DFT-HSE06 gives VHfS3Se (P3m1, #156) (remark: doubtful) a theoretical band gap of 0.51 eV.
PET-OMat-S (machine-learned potential) predicts that Hf2RuZn (P4/mmm) has a bulk modulus of 142 GPa.
PET-OMat-S (machine-learned potential) predicts that KRhSe2 (P-3m1) has a bulk modulus of 52 GPa.
rMS-RPBEl predicts that Ti6PdSb2 (P-62m) has a density of states within about 0.2 eV of the Fermi level of 0.788 states/eV per atom.